Computed values

Al6CuCoPt4 (I4/mmm), -0.5% (001) biaxial strain / PET-OMAD-S (machine-learned potential) / strain energy: 0.235 meV atom⁻¹ / mean biaxial stress (tension positive): -0.523 GPa
titanium dioxide-B, sheared by +6.75% between the [001] and [010] axes / GFN1-xTB (tight binding) / strain energy: 10.62 meV atom⁻¹ / τ_shear: 4.777 GPa
RhAuSe2 (P63/mmc), sheared by +6.75% between the [0001] and [11-20] axes / r2SCAN meta-GGA / strain energy: 3.941 meV atom⁻¹ / τ_shear: 0.864 GPa
Ca2TeF2 (P-3m1), -1.5% (11-20) biaxial strain / DFT-LDA / strain energy: 3.472 meV atom⁻¹ / mean biaxial stress (tension positive): -1.891 GPa
ScGe2SbTe5 (P3m1), -2% (0001) biaxial strain / r2SCAN+rVV10 / strain energy: 7.067 meV atom⁻¹ / mean biaxial stress (tension positive): -1.954 GPa
MnTe (F-43m), +0.75% biaxial strain in the (111) plane / MACE-MPA-0 (machine-learned potential) / strain energy: 0.721 meV atom⁻¹ / mean biaxial stress (tension positive): 0.467 GPa
Gd2S3-type Y2O3 (Pnma), -1% uniaxial strain along [010] / r2SCAN meta-GGA / strain energy: 1.342 meV atom⁻¹ / uniaxial stress (tension positive): -3.170 GPa
Mn3Co5 (Pmm2), +1.5% biaxial strain in the (001) plane / MEAM (force field) / strain energy: 4.127 meV atom⁻¹ / mean biaxial stress (tension positive): 3.837 GPa
VFe2Al (Fm-3m), +1% biaxial strain in the (001) plane / SCAN / strain energy: 3.984 meV atom⁻¹ / mean biaxial stress (tension positive): 5.694 GPa
Sb4Te3 (R-3m), -4.5% uniaxial strain along [11-20] / LDA+SOC (remark: doubtful: it relaxed to a cell whose proportions differ from the given one's by over 8%) / strain energy: 9.437 meV atom⁻¹ / uniaxial stress (tension positive): -2.220 GPa
gray tin (tin), sheared by +3% between the [001] and [110] axes / GFN1-xTB (tight binding) / strain energy: 2.785 meV atom⁻¹ / τ_shear: 0.855 GPa
Ca6Eu (R-3), biaxially strained by +2.4% in the (0001) plane, cell otherwise fixed / PET-OMat-S (machine-learned potential) / strain energy: 5.536 meV atom⁻¹ / mean biaxial stress (tension positive): 0.813 GPa
AlCu2Rh2Ti3 (Pmm2), +2.4% (001) biaxial strain / MACE-MPA-0 (machine-learned potential) / strain energy: 6.368 meV atom⁻¹ / mean biaxial stress (tension positive): 2.813 GPa
Ir2ZrSiGe (I4mm), -4.5% uniaxial deformation along [001] / PET-MAD-S 1.6 (machine-learned potential) / strain energy: 31.68 meV atom⁻¹ / uniaxial stress (tension positive): -13.22 GPa
Pt3Al (Pm-3m), -1% biaxial strain in the (111) plane / MEAM (force field) / strain energy: 3.578 meV atom⁻¹ / mean biaxial stress (tension positive): -4.050 GPa
CaSnO3 (R-3), -4.5% biaxial strain in the (0001) plane / DFT (PBEsol) (remark: doubtful: two programs disagree under PBEsol) / strain energy: 52.62 meV atom⁻¹
CuUKS3 (Cmcm), +1.5% [001] uniaxial strain, lateral dimensions fixed / CHGNet 0.3.0 (machine-learned potential) / strain energy: 0.923 meV atom⁻¹ / uniaxial stress (tension positive): 0.811 GPa
In8As7Sb (P-4m2), +2.4% (001) biaxial strain / HSE06 hybrid DFT (remark: doubtful: the k-mesh, or the interpolation on it, may be too coarse) / strain energy: 9.603 meV atom⁻¹ / mean biaxial stress (tension positive): 1.701 GPa
Mn2Ga3 (P-3m1), -2.4% biaxial strain in the (0001) plane / DFT-LDA / strain energy: 19.25 meV atom⁻¹ / mean biaxial stress (tension positive): -9.861 GPa
Bi2AgS3Cl (P21/m), +1% (001) biaxial strain / DFT (PBEsol) / strain energy: 0.661 meV atom⁻¹ / mean biaxial stress (tension positive): 0.574 GPa
BiAgRb2Br6 (Fm-3m), +2% uniaxial deformation along [111] / PET-OMat-S (machine-learned potential) / strain energy: 0.723 meV atom⁻¹ / uniaxial stress (tension positive): 0.329 GPa
Ca2NiN2 (I4/mmm), +2.4% shear strain between [001] and [110] / PET-OMat-S (machine-learned potential) / strain energy: 0.860 meV atom⁻¹ / τ_shear: 0.714 GPa
pyrite-type lead dioxide, +3% uniaxial deformation along [001] / DFT (PBEsol) / strain energy: 4.670 meV atom⁻¹ / uniaxial stress (tension positive): 3.970 GPa
Li2Ti7Nb6O30 (P3), -1.5% uniaxial strain along [1-100] / PET-OMat-S+D3(BJ) (machine-learned potential) / strain energy: 1.094 meV atom⁻¹ / uniaxial stress (tension positive): -2.071 GPa